When a C atom (in C2H5S; bonded to 2 H, C and S) of reacted EtSH (split into C2H5S (on N and Si) and H (on Si)) on pristine β-Si3N4(0001) (coverage 0.67 × 10¹⁴ cm⁻²) is calculated with HSE06 ΔSCF on r2SCAN+rVV10 geometries (remark: its lab check passed, but had no case like this; the surface is metastable, as it has a lower form; other products may be lower), the BE(C 1s) relative to E_vac of the surface prior to adsorption (single-line experimental calibration) is 291.01 eV.
We ran HSE06 on a C-vacancy complex (CSi–VSi) in Si (charge -1, spin 1/2, about Cs symmetry, nucleus: Si with 4 Si at 2.35 to 2.36 Å, 5.88 Å from the atom with the most spin) (remark: the isotropic part lacks core polarization) and found that its weakest principal silicon-29 hyperfine coupling is -10.9 MHz, its ²⁹Si A-tensor principal component of second-largest magnitude is -11.3 MHz and its largest-magnitude principal value of the ²⁹Si hyperfine tensor is -16.8 MHz.
When an N atom (bonded to 2 H and C, and to Rh of the surface) of intact adsorbed aniline on bare Rh(111) surface (coverage 1.01 × 10¹⁴ cm⁻²) is calculated with RPBE ΔSCF on r2SCAN+rVV10 geometries (remark: its lab check passed, but had no case like this), the binding energy Eb of the nitrogen 1s level with respect to the Fermi energy after calibration to one experimental line is 400.26 eV.
When the gas-phase reaction Te(NEtMe)2 → Te(NHMe)(NEtMe) + C2H4 is calculated with CCSD(T)//PBE0-D3(BJ) (remark: not checked against measurements), the one-step enthalpy of the transition state relative to the reactants at 298 K is 258.0 kJ/mol.
When the reaction Si-O + HF → Si-F + H-O of one molecule with one Si-O bond in a-SiO2 (normal density, bond-switching model) (at one 1.64 Å bond picked for a low product, with the attacked Si bonded to 4 O, and the leaving O to 2 Si at an angle of 143° to the bond, before the molecule comes) is calculated with r2SCAN+rVV10 (remark: the glass is a bond-switching model), the atoms-in-molecules (AIM) charge on the Si undergoing attack is 3.26 e and the net Bader charge on the departing O is -1.63 e.
When O interstitial in amorphous InGaZnO4 (at a site where it rests at charge 0 as a peroxide ion, with O bonded to In at 2.22 Å, and O bonded to Ga at 1.92 Å, Ga at 2.08 Å, In at 2.39 Å) is calculated with r2SCAN (remark: a learned potential made the glass; not checked against measurements, and a related check on crystals missed; one site in one model; includes a lasting rearrangement of the glass), the charge-state transition level (-2/0) referenced to the VBM is 0.48 eV.
We ran ωB97M-V//ωB97X-D3(BJ) on the reaction C2H5F⁺(g) → C2H5(g) + F⁺(g) (parent molecule: fluoroethane) (remark: not checked against measurements) and found that its energy of dissociation at 0 K is 10.93 eV.
When wurtzite GaN alloyed with Sc at 50% of the cation sites ((0001) growth plane, +2% biaxial strain, one quasi-random Ga24Sc24N48 simulation cell, free of domain walls) is calculated with PBEsol (remark: the same calculation in r2SCAN+rVV10 missed its lab check), the out-of-plane d33,f of a substrate-clamped film is 33.58 pm/V.
When gaseous HNC (name: hydrogen isocyanide) is calculated with r2SCAN-D4//ωB97X-D3(BJ), the IE_ad is 11.87 eV.
We ran rev-vdW-DF2//r2SCAN+rVV10 on the reaction Hf(NMe2)4 → Hf(NMe2)3* + NMe2* (dissociative adsorption) on bare bixbyite In2O3(111) (surface cell area 1.78 nm²) (remark: not checked against measurements) and found that its E_ads before reaction (negative = bound) is -2.63 eV.
We ran scalar-relativistic r2SCAN on an isolated pair of neutral Ag and Te atoms (lowest electronic state found, positive if the Te end is positive) and found that its dipole moment at a separation of 2.4 Å is -3.34 D.
When the gas-phase reaction PdCl2 → PdCl + Cl is calculated with a collision-limit estimate on CCSD(T)//PBE0-D3(BJ) (remark: not checked against measurements; spin-orbit coupling is treated only roughly; a large T1 diagnostic), the upper bound on log10(k∞/s⁻¹) at 200 °C is -6.0, the upper bound on log10(k∞/s⁻¹) at 300 °C is -2.0 and the upper bound on log10(k∞/s⁻¹) at 400 °C is 0.7.
When the reaction Zn* + DME(g) → Zn(DME)* (DME = 1,2-dimethoxyethane) at a top Zn atom (originally bonded to 4 F and 1 O) on fluorinated wurtzite ZnO(10-10), with 11.9 F per nm² (1.34 nm² cell) is calculated with rev-vdW-DF2//r2SCAN+rVV10 (remark: not checked against measurements; the surface is metastable, as it has a lower form), the ΔE_uptake of the ligand is -1.14 eV.
We ran r2SCAN+rVV10 on the 180° domain wall on (21-30) in wurtzite GaN (an IDB* with a kink every 2½ cells, whose step moves those kinks, at +4% biaxial strain across the polar axis) (remark: this method missed its lab check) and found that its wall-normal expansion is 6 pm.
When the gas-phase dissociation BHF2⁺ (much stretched) → BF2 + H⁺ is calculated with ωB97M-V//ωB97X-D3(BJ) (remark: not checked against measurements; DFT may falsely share the charge between the ion's pieces), the energy of dissociation at 0 K is 5.19 eV.
When a freestanding 0.68-nm-thick (110)-oriented thin film of tetragonal MoSi2 [I4/mmm] (3 atomic layers thick, top surface covered by an ordered oxygen overlayer at 5.6 atoms nm⁻², T = 300 K, current ∥ [1-10]) is calculated with r2SCAN (remark: not checked against measurements), the Sharvin conductance per unit width is 3.61 G₀/nm, the Sharvin conductance per unit cross section GSh/A is 0.412 ×10¹⁵ S/m², the bulk-normalized ballistic conductance per area is 3.66, the ratio of electrical conductivity to that of the bulk for a common constant relaxation time is 2.30 and the G_bal/G_bal,clean along the same crystal direction is 0.631.
When Ni at an interstitial site (Ni_i) in AlN (charge-neutral) is calculated with r2SCAN, the Ni-N bond length (3 nearest N atoms) is 1.94 Å, the force constant k of the Ni–N stretch (3 nearest N atoms) is 9.1 eV/Å², the Ni-Al bond length (3 nearest Al atoms) is 2.17 Å, the force constant k of the Ni–Al stretch (3 nearest Al atoms) is 8.7 eV/Å², the interatomic distance r between Ni and its 4th–6th closest Al atoms is 2.39 Å and the Ni–Al stretching force constant for the 4th to 6th nearest Al atoms is 3.4 eV/Å².
We ran LAK on r2SCAN geometries on a Ga atom (bonded to 4 O; 2.69 Å from the defect) at interstitial H (charge -1; as H on metal; nearest metals Zn at 1.8 Å, In at 1.9 Å, Ga at 2.7 Å, In at 3.2 Å and Ga at 3.2 Å) in amorphous 1:3:2 indium-gallium-zinc oxide (remark: such values missed their lab check; a learned potential made the glass; usually not the lowest form at this charge; the sign means little, as η is near 1) and found that its ⁷¹Ga quadrupolar coupling constant C_Q is -13.6 MHz.
When the CHCHCHCHCHC* → CHCHCHCHC* + CH* reaction on aluminum-terminated γ-TiAl(110) is calculated with r2SCAN+rVV10//rev-vdW-DF2 (remark: not checked against measurements; the slab's lower magnetic state isn't used), the energy of reaction with all species adsorbed separately is -0.91 eV.
We ran LAK on Cl on O's site in a stack of monoclinic HfO2(010) between W(110) electrodes (1.9 Å from the electrode's outer plane at interface 1, at a site bonded to 1 Hf + 2 W, 9.4×10¹³ per cm²) (remark: one site in one model; includes another atom's leaving its site) and found that its Bader electrons gained by the electrode from the defect is 0.31 and its QTAIM atomic charge of Cl is -0.81 e.
We ran r2SCAN on a freestanding 1.05-nm-thick (110)-oriented thin film of cubic AlRh [Pm-3m] (5 atomic layers thick, top surface covered by an ordered hydrogen overlayer at 8 atoms nm⁻², T = 300 K, current ∥ [001]) (remark: not checked against measurements) and found that its ballistic conductance per unit width for a Fermi level shift of -0.2 eV is 9.05 G₀/nm, its ballistic conductance per unit width for a Fermi level shift of -0.1 eV is 8.13 G₀/nm, its ballistic conductance per unit width for a Fermi level shift of +0.1 eV is 7.04 G₀/nm and its ballistic conductance per unit width for a Fermi level shift of +0.2 eV is 7.09 G₀/nm.
When the gas-phase reaction Mo(OEt)5 → Mo(OEt)4 + OEt is calculated with a collision-limit estimate on ωB97M-V//PBE0-D3(BJ) (remark: not checked against measurements), the upper bound on log10(k∞/s⁻¹) at 200 °C is -11.1, the upper bound on log10(k∞/s⁻¹) at 300 °C is -5.5 and the upper bound on log10(k∞/s⁻¹) at 400 °C is -1.5.
We ran r2SCAN+rVV10 on Al0.75Sc0.25N with 12.5% cation-site Ge doping compensated by 4.17% cation-site vacancies in the layered-hexagonal (h-BN-type) phase, layers held planar (σ = 0, single SQS configuration, Al28Sc12Ge6N48) and found that its effective coordination number around N is 4.1 and its average first-shell bond length of N is 1.975 Å.
We ran r2SCAN on a Zn atom (neighbours O at 1.97, 2.03, 2.09 and 2.10 Å; H at 1.70 Å; nearest metal Zn at 2.95 Å; 1.7 Å from the defect) at interstitial H (charge 0; as H on metal; nearest metals Zn at 1.7 Å, In at 2.3 Å, Zn at 2.5 Å, Ga at 2.6 Å and Ga at 3.2 Å) in amorphous 1:3:6 indium-gallium-zinc oxide (remark: a learned potential made the glass; the structure isn't a minimum in HSE06; the isotropic part lacks core polarization; this form is never the stable one in HSE06) and found that its a_iso(⁶⁷Zn) is -55.7 MHz, its ⁶⁷Zn hyperfine tensor eigenvalue closest to zero is -39.9 MHz, its ⁶⁷Zn hyperfine coupling Ayy (intermediate-magnitude principal value) is -55.5 MHz and its ⁶⁷Zn hyperfine principal value (largest in magnitude) is -71.7 MHz.